Compound, Symmetry, Case, Functional, Remark, Result
amorphous InGaZnO_x (In/Ga/Zn molar ratio 10/1/1), -, "O atom (bonded to 2 In, 1 Ga and 1 Zn; to 3 In and 1 Ga without the defect; 3.86 Å from the defect) at interstitial H (charge -1; as a hydroxyl; nearest metals Zn at 2.5 Å, In at 2.6 Å, In at 2.8 Å, In at 2.9 Å and In at 3.3 Å)", HSE06 on r2SCAN geometries, "such values missed their lab check; a learned potential made the glass; it may ionize in a larger cell; metals trap two of the electrons, and in HSE06 such forms are almost never as stable as charge +1", quadrupole coupling C_Q of ¹⁷O 3.87 MHz
Al0.25Ga0.75N with Si3N4 films on its polar faces, -, N atom (bonded to 2 Si at 1.68 to 1.71 Å and 1 Ga at 1.91 Å; 2.7 Å from the defect's centre; 1.1 Å into the amorphous Si3N4 from the interface at the metal face (0001) of Al0.25Ga0.75N) at an N dangling bond (backed by two Si and one Al) (charge -1; 1.1 Å into the amorphous Si3N4 from the interface at the metal face (0001) of Al0.25Ga0.75N) in a stack, HSE06 ΔSCF, atoms' shifts narrowly missed their lab check; one small model of the interface, core-level N 1s binding-energy shift (relative to the same atom without the defect) -0.78 eV
reaction MoCp2Cl2* → MoCpCl2* + (Cp)* on Mo(110) precovered with 5.7 CH3 per nm², -, simulation cell of 1.75 nm² in the surface plane, RPBE//rev-vdW-DF2, "any barrier to entering the layer is left out; no saddle, and the path may rise further", energy of the proposed path's top relative to the gas-phase reactant 1.58 eV
cubic diamond (C), -, "substitutional Hf, charge: -1 e, spin state: S = 1/2, approximate point group: -42m (D2d)", DD-PBE0 on HSE06 geometries, -, net spin on all the C atoms 0.62 electrons; net spin on all the Hf atoms 0.38 electrons
zircon (O4SiZr), -, "F replacing O next to Al replacing Si, charge -1, spin 1/2, about Cs symmetry, nucleus: F with 1 Al at 1.74 Å and 2 Zr at 2.25 to 2.36 Å, part of the defect, 2.25 Å from the atom with the most spin", DD-PBE0 on HSE06 geometries, -, isotropic ¹⁹F hyperfine coupling a -10.1 MHz; axial ¹⁹F hyperfine coupling b (A∥ = a + 2b) 19.3 MHz; net spin on the atom (in its Voronoi cell) 0.041 electrons
F-covered bixbyite Y2O3(111) with 3.1 F atoms per nm², -, "reaction YH* + F* + H2(g) → YH2* + HF(g) at a top Y atom (originally bonded to 3 O and 3 F), lateral cell area of 1.94 nm²", HSE06-D3(BJ)//r2SCAN+rVV10, not checked against measurements, reaction energy of the ligand's uptake 2.24 eV
"initially bare Pd(100), after adsorbing 3.3 Cl per nm²", -, 1.21 nm² cell, r2SCAN+rVV10, its electronic state is in doubt; r2SCAN+rVV10's magnetism here may be an artefact, number of broken back bonds in the cell 0
W substituting for Ru at the Σ7 (321)[-111] symmetric tilt grain boundary in CsCl-type RuAl, -, "substituting for Ru 2.1 Å from the boundary plane, one solute atom per 1.00 nm²", r²SCAN, not checked against measurements, segregation energy from a substitutional site in bulk RuAl (negative if bound) -0.43 eV
clean (10-10) surface of β-Si3N4, -, "Zn atom (bonded to 2 C, and to 2 N of the surface) of intact adsorbed ZnEt2, surface concentration Γ = 0.76 nm⁻²", PBEsol ΔSCF on r2SCAN+rVV10 geometries, "its lab check passed, but had no case like this; its calibration, in a metal, may not carry over; at best metastable, as a reacted form is lower", "core-level Zn 2p3/2 binding energy (from the vacuum level of the adsorbate-free surface, calibrated to one measured line) 1025.71 eV"
alpha-quartz O2Si, "P3221, no. 154", "O vacancy next to Al replacing Si, M_tot = 0 μ_B at q = +1, M_tot = 1 μ_B at q = 0, metastable state at q = 0", DD-r2SCAN, one charge is never the lowest (negative U); one vibration describes it poorly; such values missed their lab check, "Huang Rhys factor (charge +1, from the geometry of charge 0) 60; effective phonon energy (charge +1, along the +1/0 configuration coordinate) 27 meV; Huang Rhys factor (charge 0, from the geometry of charge +1) 49; effective phonon energy (charge 0, along the +1/0 configuration coordinate) 37 meV; emission width at 0 K (electron capture at charge +1) 0.57 eV; emission width at 0 K (hole capture at charge 0) 0.68 eV"
amorphous In-Ga mixed oxide with a molar In-to-Ga ratio of 2:1, -, "O atom (bonded to 1 In and 2 Ga at 1.89 to 2.14 Å), non-defective cell, melt-quench realization 5", HSE06 on r2SCAN geometries, such values missed their lab check; a learned potential made the glass, quadrupole coupling C_Q of ¹⁷O 4.87 MHz
polar orthorhombic HfO2, "Pca21, no. 29", "O vacancy next to Y replacing Hf, charge +2, spin 1/2, on the O site with 3 Hf at a mean 2.10 Å, about C1 symmetry, nucleus: O with 2 Hf at 2.11 to 2.13 Å, 1 O at 2.30 Å and 1 Y at 2.34 Å, with the most spin", HSE06, the electron may be partly the host's own, net p spin on the atom (in its PAW sphere) 0.489 electrons